Calculated properties

Task: estimate the GFN1-xTB (tight binding) result for InGa3O6 (R3) (ε = +1.5% along [0001], all other strain components zero).
Answer: axial stress under uniaxial loading (tensile positive) 2.586 GPa